First-principles data

orthorhombic Rb2TlKH4 (No. 65) by AFQMC → E_coh per atom 1.812 eV atom⁻¹
tetragonal Rb2HgGeSe4 (No. 121), -0.5% (100) biaxial strain by DFT (LDA) → calculated smallest valence-to-conduction band gap at the same k-point 1.567 eV